Relaxed structures from a DFT study of F on N's site at the threading screw (c-type) dislocation in GaN (P63mc)

They can include metastable forms and reference structures, such as a clean host or a free molecule. Learned potentials proposed many of the starting structures, and made any amorphous part.

The defect in the dipole's cell (FGa336N335), relaxed in r2SCAN:
672
Lattice="17.5781 -19.2567 2.5678 20.6375 19.2567 -2.5087 0 0 10.3674" pbc="T T T"
N 16.97 10.52 -1.355
N 15.382 13.279 -1.424
N 23.316 10.56 -1.298
N 24.895 13.331 -1.29
N 20.147 10.538 -1.249
N 18.558 13.288 -1.21
N 21.725 13.318 -1.168
N 20.116 16.076 -0.965
N 23.29 16.093 -0.997
Ga 13.75 8.684 -0.931
Ga 26.52 8.738 -0.865
Ga 15.347 11.434 -0.823
Ga 15.347 5.939 -0.665
Ga 16.944 8.689 -0.694
Ga 23.332 8.726 -0.656
Ga 24.924 11.48 -0.725
Ga 24.927 5.988 -0.648
Ga 20.14 8.706 -0.599
Ga 18.542 11.439 -0.632
Ga 21.733 11.465 -0.6
Ga 16.945 14.173 -0.6
Ga 18.546 5.954 -0.51
Ga 21.739 5.972 -0.502
Ga 20.129 14.204 -0.475
Ga 23.32 14.222 -0.513
N 4.245 3.238 -0.253
Ga 16.959 3.207 -0.328
Ga 20.151 3.219 -0.272
Ga 23.332 3.239 -0.326
Ga 18.511 16.948 -0.271
Ga 21.7 16.963 -0.236
Ga 12.198 0.46 0.019
Ga 15.39 0.465 -0.008
Ga 18.577 0.468 0.006
Ga 21.754 0.48 0.018
Ga 24.907 0.51 -0.004
N 32.928 3.376 0.045
N 7.491 3.225 0.056
N 9.261 0.387 0.233
Ga 2.629 2.287 0.229
Ga 23.39 -2.266 0.377
Ga 31.402 2.225 0.437
Ga 5.823 2.284 0.351
Ga 34.46 2.307 0.405
Ga 13.828 -2.281 0.484
N 9.049 5.941 0.495
N 31.224 6.012 0.525
Ga 26.573 -2.242 0.596
N 10.618 8.691 0.682
Ga 24.982 -5.023 0.768
N 8.946 -3.14 0.78
N 10.737 3.207 0.802
N 29.662 3.256 0.825
N 29.649 8.755 0.765
N 7.429 -5.918 0.927
Ga 12.245 -5.016 0.915
Ga 10.634 -2.24 0.941
Ga 9.047 2.381 0.868
Ga 7.389 5.026 0.868
Ga 32.891 5.107 0.885
N 12.221 5.934 0.963
N 28.059 5.994 0.978
N 13.793 8.682 1.024
N 31.371 -3.193 1.081
Ga 8.983 7.769 1.14
N 26.478 8.747 1.088
N 15.392 11.422 1.13
Ga 10.65 -7.76 1.156
Ga 28.149 -5.021 1.159
N 24.895 11.503 1.229
N 5.811 -3.16 1.315
N 15.374 5.909 1.291
N 24.908 5.958 1.306
N 16.966 8.673 1.26
N 23.314 8.72 1.298
N 18.559 11.443 1.321
Ga 29.738 -7.809 1.422
Ga 9.062 -4.978 1.37
N 13.803 3.13 1.433
N 26.532 3.177 1.395
Ga 10.581 5.016 1.383
Ga 29.715 5.065 1.406
N 18.556 5.924 1.445
N 20.142 8.695 1.355
N 21.726 11.475 1.354
N 16.99 14.185 1.352
N 23.307 14.253 1.441
Ga 7.477 -7.762 1.512
N 34.535 -3.217 1.475
Ga 29.733 -2.228 1.488
N 21.736 5.941 1.453
Ga 12.162 7.775 1.524
N 20.141 14.226 1.478
Ga 31.324 -5.059 1.637
N 16.978 3.159 1.629
N 23.348 3.181 1.631
Ga 28.107 7.828 1.581
Ga 13.757 10.521 1.625
N 7.159 -0.369 1.662
N 28.243 0.393 1.7
N 20.163 3.173 1.684
Ga 26.519 10.579 1.731
N 18.556 16.978 1.683
N 21.714 16.998 1.718
Ga 5.875 -5.027 1.788
N 32.89 -0.482 1.777
N 1.013 -0.41 1.844
N 4.157 -0.39 1.802
Ga 15.348 7.771 1.828
Ga 15.371 13.237 1.807
Ga 7.395 -2.25 1.889
N 36.053 -0.414 1.893
N 15.419 0.392 1.948
Ga 28.22 2.345 1.921
Ga 13.752 5.019 1.861
Ga 26.54 5.065 1.861
Ga 24.932 7.815 1.869
Ga 16.953 10.512 1.876
Ga 23.335 10.559 1.932
Ga 24.927 13.323 1.939
N 29.516 -0.297 1.994
N 12.252 0.286 1.974
N 18.597 0.415 1.962
N 21.786 0.423 1.974
N 24.988 0.417 1.957
Ga 18.548 7.781 1.992
Ga 21.742 7.798 2.007
Ga 20.146 10.533 1.982
Ga 18.555 13.262 2.021
Ga 32.908 -2.357 2.118
Ga 12.231 2.215 2.05
Ga 16.953 5.034 2.094
Ga 23.345 5.058 2.102
Ga 21.736 13.297 2.062
Ga 4.245 -2.279 2.184
N 2.609 2.35 2.185
Ga 20.151 5.045 2.167
Ga 23.321 16.057 2.231
N 15.412 -16.024 2.316
N 18.61 -16.023 2.25
N 17.023 -2.336 2.279
N 20.216 -2.326 2.26
N 23.42 -2.323 2.336
Ga 8.803 0.343 2.308
Ga 31.282 0.75 2.255
Ga 15.385 2.284 2.315
Ga 24.967 2.319 2.301
N 5.798 2.379 2.3
Ga 20.133 16.032 2.262
N 13.841 -2.359 2.436
Ga 18.571 2.296 2.398
Ga 21.764 2.307 2.403
N 34.39 2.339 2.362
N 17.001 -13.284 2.509
N 20.208 -13.286 2.51
N 18.619 -5.068 2.484
N 21.816 -5.064 2.527
N 18.609 -10.546 2.608
N 17.017 -7.803 2.633
N 20.215 -7.807 2.614
N 15.424 -5.075 2.588
N 26.655 -2.339 2.573
Ga 34.437 0.422 2.648
Ga 2.592 0.46 2.584
Ga 5.711 0.473 2.582
N 23.421 -13.295 2.687
N 13.812 -13.235 2.666
N 15.413 -10.53 2.692
N 21.814 -10.549 2.68
N 23.414 -7.805 2.746
N 25.013 -5.054 2.724
Ga 17.012 -0.453 2.7
Ga 20.192 -0.446 2.703
Ga 23.383 -0.432 2.73
Ga 26.587 -0.424 2.74
Ga 37.641 0.449 2.655
Ga 17.017 -16.971 2.803
N 13.816 -7.803 2.805
Ga 13.849 -0.458 2.753
N 8.961 2.269 2.825
N 7.418 5.056 2.821
N 32.834 5.151 2.836
N 25.014 -10.56 2.907
N 12.201 -10.514 2.931
N 12.234 -5.083 2.867
N 10.68 -2.418 2.9
N 26.6 -7.812 3.019
Ga 18.622 -3.199 2.978
Ga 21.809 -3.191 3.009
Ga 4.194 3.209 2.973
Ga 15.412 -14.214 3.133
Ga 18.603 -14.221 3.061
Ga 21.788 -14.224 3.145
N 10.608 -7.757 3.113
N 28.199 -5.079 3.116
Ga 15.448 -3.206 3.069
Ga 10.716 -0.532 3.106
N 9.029 7.759 3.098
Ga 17.015 -11.466 3.242
Ga 20.199 -11.467 3.239
Ga 17.033 -5.955 3.206
Ga 20.212 -5.952 3.179
Ga 25.007 -3.17 3.171
N 31.049 2.556 3.25
Ga 32.832 3.285 3.229
Ga 15.436 -8.704 3.35
Ga 18.615 -8.711 3.257
Ga 21.797 -8.71 3.317
Ga 23.393 -5.946 3.3
N 9.009 -4.983 3.331
Ga 7.372 3.175 3.268
N 10.626 4.965 3.345
Ga 23.381 -11.474 3.397
Ga 13.838 -11.434 3.404
N 29.785 -7.816 3.378
Ga 13.856 -5.964 3.391
Ga 12.304 -3.234 3.368
N 29.923 -2.502 3.428
N 29.57 5.161 3.366
Ga 24.972 -8.721 3.526
N 7.429 -7.742 3.469
N 12.204 7.742 3.482
N 28.047 7.852 3.538
Ga 12.241 -8.685 3.586
Ga 26.555 -5.964 3.583
N 31.417 -5.11 3.588
N 13.792 10.515 3.581
Ga 10.648 -11.431 3.716
Ga 10.656 -5.921 3.736
N 5.842 -4.974 3.746
Ga 28.191 -3.244 3.666
Ga 8.976 5.917 3.719
N 26.48 10.588 3.686
N 7.427 -2.168 3.848
N 13.798 4.979 3.818
N 26.454 5.062 3.818
Ga 31.27 5.991 3.754
N 15.379 7.754 3.784
N 24.892 7.813 3.823
N 16.969 10.523 3.829
N 15.383 13.285 3.761
Ga 9.061 -8.675 3.922
Ga 28.148 -8.727 3.851
N 27.949 2.301 3.882
N 18.556 7.771 3.945
Ga 10.571 8.687 3.909
N 20.143 10.544 3.935
N 23.312 10.565 3.886
N 24.891 13.338 3.895
Ga 29.749 -5.985 3.998
Ga 9.079 -3.158 3.985
Ga 29.771 -0.672 3.974
N 12.242 2.174 3.994
Ga 10.563 3.132 3.995
N 16.97 5.005 4.048
N 21.727 7.791 3.96
Ga 29.696 8.748 3.993
N 18.55 13.302 3.975
N 21.721 13.322 4.017
N 33.021 -2.352 4.051
N 4.252 -2.232 4.14
Ga 29.511 3.391 4.071
N 20.144 5.022 4.12
N 23.306 5.038 4.055
Ga 7.476 -5.92 4.155
Ga 12.153 5.922 4.19
Ga 28.068 6.047 4.225
N 20.111 16.082 4.22
N 23.287 16.096 4.188
Ga 31.39 -3.326 4.339
N 15.387 2.244 4.269
N 24.87 2.282 4.255
Ga 13.75 8.686 4.252
Ga 26.506 8.759 4.323
N 31.411 0.229 4.391
N 18.564 2.261 4.352
N 21.732 2.272 4.357
Ga 15.347 11.437 4.36
Ga 5.894 -3.172 4.541
N 2.641 0.499 4.537
N 5.845 0.534 4.514
Ga 15.346 5.94 4.518
Ga 24.913 5.997 4.536
Ga 16.943 8.691 4.49
Ga 23.326 8.731 4.528
Ga 24.919 11.488 4.46
N 34.512 0.457 4.606
N 37.675 0.485 4.61
Ga 26.478 3.269 4.621
Ga 20.137 8.71 4.585
Ga 18.538 11.448 4.551
Ga 21.73 11.469 4.585
Ga 16.935 14.195 4.579
Ga 34.552 -3.279 4.712
N 13.78 -0.507 4.709
N 16.984 -0.49 4.655
N 20.168 -0.483 4.657
N 23.329 -0.48 4.683
N 26.428 -0.475 4.701
Ga 13.745 3.194 4.655
Ga 18.544 5.956 4.674
Ga 21.733 5.975 4.682
Ga 20.126 14.209 4.71
Ga 23.317 14.225 4.672
N 16.986 -16.919 4.76
N 18.606 -3.225 4.933
Ga 7.503 -0.403 4.901
Ga 28.052 0.518 4.901
N 4.245 3.237 4.93
Ga 16.957 3.207 4.856
Ga 20.147 3.22 4.911
Ga 23.323 3.242 4.858
Ga 18.51 16.956 4.919
Ga 21.698 16.965 4.948
N 18.595 -14.177 5.016
N 15.397 -3.228 5.026
N 21.811 -3.224 4.966
Ga 32.949 -0.598 4.981
Ga 4.253 -0.449 5.036
N 15.389 -14.183 5.091
N 21.795 -14.17 5.098
N 20.215 -5.965 5.133
N 25.022 -3.221 5.133
Ga 1.055 -0.466 5.073
Ga 36.092 -0.49 5.12
N 10.463 -0.403 5.087
Ga 31.333 2.045 5.115
N 17.002 -11.443 5.197
N 20.205 -11.441 5.192
N 18.61 -8.704 5.211
N 17.01 -5.962 5.161
Ga 12.198 0.46 5.203
Ga 15.389 0.465 5.175
Ga 18.575 0.468 5.189
Ga 21.749 0.48 5.201
Ga 24.898 0.513 5.177
N 7.491 3.225 5.239
N 32.898 3.211 5.22
N 15.408 -8.694 5.304
N 21.814 -8.708 5.272
N 13.799 -5.953 5.347
N 23.421 -5.968 5.257
N 12.168 -3.199 5.332
N 23.407 -11.455 5.351
N 13.807 -11.419 5.36
N 9.261 0.388 5.417
Ga 2.63 2.285 5.413
Ga 15.388 -16.067 5.538
Ga 18.588 -16.053 5.478
N 12.2 -8.683 5.542
N 25.013 -8.728 5.482
N 26.615 -5.973 5.541
Ga 17.013 -2.283 5.508
Ga 20.201 -2.279 5.488
Ga 5.823 2.284 5.534
N 28.238 -3.194 5.628
Ga 23.388 -2.266 5.558
Ga 34.489 2.247 5.569
Ga 17.002 -13.305 5.736
Ga 20.187 -13.299 5.739
N 10.601 -11.424 5.673
N 10.591 -5.921 5.696
Ga 18.615 -5.033 5.715
Ga 13.828 -2.28 5.668
N 9.049 5.94 5.678
N 31.234 5.959 5.705
Ga 18.605 -10.546 5.838
N 28.197 -8.739 5.808
Ga 20.205 -7.789 5.844
Ga 15.43 -5.033 5.819
Ga 21.801 -5.031 5.756
Ga 26.564 -2.237 5.772
Ga 13.835 -13.274 5.907
Ga 23.371 -13.308 5.913
Ga 15.427 -10.534 5.926
Ga 21.79 -10.547 5.909
N 9.017 -8.675 5.878
Ga 17.022 -7.785 5.865
N 10.618 8.688 5.865
N 29.659 8.733 5.949
Ga 13.836 -7.78 6.036
Ga 23.389 -7.792 5.975
N 29.794 -5.968 5.956
Ga 24.98 -5.024 5.951
N 8.945 -3.137 5.964
N 29.739 3.094 6.037
N 10.737 3.206 5.986
Ga 24.975 -10.564 6.135
N 7.427 -5.912 6.112
Ga 12.246 -5.014 6.099
Ga 10.634 -2.239 6.125
Ga 9.047 2.381 6.052
Ga 7.389 5.025 6.051
Ga 32.871 4.996 6.056
N 12.221 5.933 6.146
Ga 12.24 -10.524 6.16
Ga 26.564 -7.8 6.246
N 28.094 5.941 6.174
N 13.793 8.68 6.207
Ga 10.651 -7.755 6.341
Ga 28.144 -5.031 6.334
N 31.389 -3.184 6.273
Ga 8.982 7.767 6.323
N 26.492 8.728 6.277
N 15.391 11.421 6.313
N 16.967 8.673 6.444
N 24.901 11.497 6.415
N 5.809 -3.158 6.5
N 15.374 5.909 6.475
N 24.915 5.951 6.491
N 20.144 8.694 6.538
N 23.318 8.718 6.482
N 18.56 11.441 6.503
N 21.728 11.475 6.538
N 16.99 14.178 6.529
Ga 29.74 -7.806 6.605
Ga 9.062 -4.975 6.554
Ga 29.722 -2.273 6.614
N 13.803 3.129 6.617
N 26.532 3.166 6.577
Ga 10.581 5.015 6.567
Ga 29.755 4.978 6.588
N 18.557 5.923 6.629
N 21.738 5.94 6.637
N 23.309 14.252 6.626
Ga 7.474 -7.755 6.696
N 34.518 -3.177 6.668
Ga 12.163 7.774 6.708
N 20.14 14.23 6.663
Ga 31.33 -5.054 6.826
N 7.159 -0.368 6.846
N 16.978 3.158 6.813
N 23.349 3.179 6.815
Ga 28.125 7.797 6.766
Ga 13.757 10.518 6.809
N 28.226 0.362 6.882
N 20.163 3.173 6.867
Ga 26.525 10.568 6.915
N 18.549 16.989 6.873
N 21.712 17.001 6.902
Ga 5.873 -5.024 6.972
N 1.011 -0.409 7.029
N 4.157 -0.389 6.986
N 32.825 -0.344 6.977
Ga 13.752 5.019 7.045
Ga 26.544 5.052 7.045
Ga 15.349 7.77 7.012
Ga 15.369 13.235 6.992
Ga 7.394 -2.249 7.073
N 36.043 -0.41 7.085
N 15.418 0.391 7.131
N 18.596 0.415 7.146
N 24.982 0.413 7.143
Ga 28.192 2.304 7.095
Ga 24.936 7.809 7.053
Ga 16.953 10.511 7.06
Ga 23.337 10.557 7.116
Ga 24.929 13.32 7.123
N 29.537 -0.292 7.151
N 12.252 0.285 7.158
N 21.783 0.423 7.158
Ga 12.231 2.214 7.234
Ga 18.549 7.78 7.176
Ga 21.744 7.797 7.191
Ga 20.147 10.532 7.166
Ga 18.557 13.257 7.205
Ga 21.736 13.298 7.246
Ga 32.895 -2.287 7.276
Ga 16.954 5.034 7.278
Ga 23.348 5.056 7.286
N 18.611 -16.025 7.433
Ga 4.244 -2.277 7.369
N 20.213 -2.327 7.444
N 2.611 2.351 7.369
Ga 20.152 5.045 7.351
Ga 20.131 16.037 7.448
Ga 23.32 16.057 7.415
N 15.413 -16.035 7.493
N 17.021 -2.337 7.463
N 23.414 -2.325 7.518
Ga 8.803 0.343 7.492
Ga 31.239 0.677 7.502
Ga 15.385 2.283 7.499
Ga 24.963 2.316 7.489
N 5.799 2.379 7.484
N 34.413 2.354 7.541
N 13.84 -2.361 7.62
Ga 18.571 2.296 7.582
Ga 21.764 2.306 7.587
N 16.995 -13.291 7.692
N 20.207 -13.288 7.693
N 18.617 -5.07 7.668
N 21.813 -5.066 7.711
N 18.605 -10.55 7.792
N 17.012 -7.81 7.818
N 20.212 -7.809 7.798
N 15.422 -5.078 7.772
N 26.639 -2.353 7.755
Ga 2.591 0.461 7.768
Ga 5.711 0.474 7.766
Ga 34.443 0.456 7.826
Ga 37.639 0.454 7.836
N 13.789 -13.289 7.86
N 23.42 -13.297 7.87
N 21.812 -10.551 7.863
N 15.402 -10.548 7.879
N 23.411 -7.809 7.93
N 25.007 -5.062 7.907
Ga 13.848 -0.46 7.937
Ga 17.011 -0.454 7.884
Ga 20.19 -0.447 7.887
Ga 23.376 -0.435 7.914
Ga 26.561 -0.439 7.928
Ga 17.021 -16.979 7.982
N 13.813 -7.811 7.99
N 8.962 2.269 8.009
N 7.418 5.056 8.005
N 32.818 5.087 8.003
N 25.011 -10.565 8.09
N 12.199 -10.533 8.116
N 12.234 -5.087 8.052
N 10.68 -2.42 8.085
Ga 18.601 -14.224 8.244
N 26.594 -7.825 8.202
Ga 18.62 -3.201 8.162
Ga 21.805 -3.193 8.193
Ga 4.195 3.21 8.157
Ga 15.413 -14.232 8.32
Ga 21.787 -14.225 8.328
N 10.61 -7.765 8.298
N 28.184 -5.12 8.29
Ga 15.447 -3.208 8.253
Ga 10.716 -0.534 8.29
N 9.028 7.758 8.281
Ga 17.012 -11.473 8.427
Ga 20.197 -11.469 8.422
Ga 18.613 -8.714 8.441
Ga 17.03 -5.959 8.39
Ga 20.209 -5.954 8.363
Ga 24.993 -3.179 8.357
Ga 15.43 -8.717 8.534
Ga 21.794 -8.713 8.501
Ga 23.387 -5.951 8.484
N 9.01 -4.987 8.515
Ga 7.373 3.175 8.452
Ga 32.843 3.224 8.464
N 10.626 4.964 8.529
N 29.625 5.043 8.539
Ga 13.825 -11.469 8.587
Ga 23.378 -11.477 8.58
N 29.785 -7.822 8.561
Ga 13.855 -5.97 8.575
Ga 12.304 -3.237 8.552
N 29.868 -2.573 8.552
N 31.187 2.224 8.605
Ga 24.967 -8.729 8.71
N 7.434 -7.75 8.653
N 12.204 7.741 8.666
N 28.067 7.808 8.719
Ga 12.239 -8.7 8.77
Ga 26.541 -5.985 8.77
N 31.413 -5.108 8.775
Ga 28.142 -3.308 8.848
N 13.791 10.512 8.765
Ga 10.653 -11.469 8.897
Ga 10.656 -5.928 8.92
N 5.844 -4.978 8.93
Ga 8.976 5.917 8.903
Ga 31.279 5.965 8.938
N 26.488 10.572 8.869
Ga 28.147 -8.731 9.034
N 7.427 -2.17 9.032
N 13.798 4.978 9.002
N 26.469 5.044 8.999
N 15.379 7.752 8.967
N 24.9 7.803 9.006
Ga 9.064 -8.69 9.104
Ga 29.542 -0.822 9.089
N 27.968 2.266 9.058
N 18.558 7.769 9.129
N 21.732 7.787 9.144
Ga 10.571 8.686 9.093
Ga 29.747 -5.994 9.184
Ga 9.078 -3.161 9.168
N 33.029 -2.348 9.219
N 12.243 2.174 9.178
Ga 10.563 3.131 9.178
N 16.972 5.005 9.232
N 23.314 5.035 9.239
Ga 29.701 8.734 9.176
Ga 7.478 -5.925 9.338
N 4.252 -2.232 9.324
Ga 29.596 3.257 9.255
N 20.147 5.021 9.304
F 31.399 -0.291 9.444
N 24.885 2.279 9.441
Ga 12.154 5.921 9.374
Ga 28.105 5.991 9.397
Ga 31.377 -3.323 9.518
N 15.388 2.243 9.452
N 18.567 2.261 9.536
N 21.738 2.271 9.541
Ga 5.894 -3.173 9.724
N 2.639 0.5 9.721
N 5.844 0.534 9.698
N 16.985 -0.491 9.839
N 20.172 -0.483 9.841
N 34.479 0.501 9.782
N 37.67 0.494 9.791
Ga 13.745 3.193 9.839
Ga 26.502 3.261 9.81
N 16.991 -16.916 9.941
Ga 34.558 -3.301 9.889
N 13.78 -0.507 9.893
N 23.337 -0.481 9.867
N 26.451 -0.472 9.885
N 18.606 -3.226 10.117
Ga 7.502 -0.403 10.085
Ga 28.048 0.567 10.124
N 18.595 -14.176 10.199
N 15.398 -3.229 10.209
N 21.813 -3.224 10.15
Ga 4.252 -0.449 10.22
N 15.392 -14.181 10.276
N 21.795 -14.169 10.282
N 17.009 -5.964 10.344
N 20.216 -5.965 10.317
N 25.025 -3.22 10.318
Ga 33.092 -0.683 10.259
Ga 1.052 -0.463 10.257
Ga 36.092 -0.47 10.305
N 10.463 -0.404 10.271
N 17.002 -11.442 10.38
N 20.205 -11.441 10.376
N 18.61 -8.704 10.395
N 23.422 -5.968 10.441
N 23.407 -11.455 10.534
N 13.799 -11.436 10.54
N 15.405 -8.7 10.487
N 21.814 -8.708 10.455
N 13.799 -5.956 10.531
N 12.169 -3.2 10.516
Ga 15.397 -16.061 10.725
Ga 18.591 -16.052 10.662
N 12.199 -8.691 10.726
N 25.013 -8.727 10.667
N 26.616 -5.972 10.729
Ga 17.013 -2.283 10.692
Ga 20.202 -2.28 10.672
N 28.246 -3.193 10.808
Ga 17.002 -13.303 10.921
Ga 20.187 -13.298 10.922
N 10.604 -11.45 10.853
N 10.591 -5.926 10.879
Ga 18.615 -5.034 10.898
Ga 21.801 -5.031 10.94
Ga 18.604 -10.545 11.022
N 28.195 -8.742 10.992
Ga 17.02 -7.788 11.048
Ga 20.205 -7.789 11.028
Ga 15.43 -5.034 11.002
Ga 13.817 -13.297 11.078
Ga 23.372 -13.308 11.097
Ga 15.421 -10.543 11.106
Ga 21.79 -10.547 11.093
N 9.02 -8.687 11.06
N 29.788 -5.976 11.14
Ga 13.835 -7.784 11.219
Ga 23.39 -7.791 11.159
Ga 24.975 -10.564 11.319
Ga 12.237 -10.534 11.342
Ga 26.565 -7.798 11.432
